First-principles data

| Formula | Symmetry | Functional | Result | measured |
|---|---|---|---|---|
| CaMg2Ir4Ge2 | I4/mmm | r²SCAN | magnetic moment 0.00 μB/atom | - |
| strontium gallium fluoride Sr3Ga2F8 | I4/mmm | r2SCAN+rVV10 | volume 16.2 Å³/atom | - |
| zirconium oxide Zr3O | Cmmm | r²SCAN | formation energy -1.52 eV/atom | - |
| LuHf4O3 | R-3m | HSE06 | formation energy -1.96 eV/atom | - |
| La3Mn2N5 | Immm | r²SCAN | volume 14.6 Å³/atom | - |
| MoCl2 | I4/mmm | r2SCAN+U+rVV10 | formation energy -0.92 eV/atom | MoCl2 (Cmce): formation enthalpy -288.4 kJ/mol (298 K) |
| lithium iron oxide Li3Fe5O9 | P21 | r²SCAN | largest atomic moment 3.55 μB; magnetisation 0.00 T; lead of parallel spins over the best other order -405 meV per magnetic atom | - |
| Cd2SiTe4 | I-4 | r²SCAN | volume 33.2 Å³/atom | - |
| cobalt protactinium oxide Co2Pa2O7 | Fd-3m | r2SCAN+U | bulk modulus 176 GPa | - |
| CsAu3Te2 | P-3m1 | HSE06 with spin-orbit coupling | calculated band gap 2.31 eV | - |
| Cs3NiO2(O2)2 | P-1 | r2SCAN+U | density 4.00 g/cm³ | - |
| La-Mg-In compound La6MgIn | Fm-3m | r²SCAN | calculated band gap 0.00 eV | - |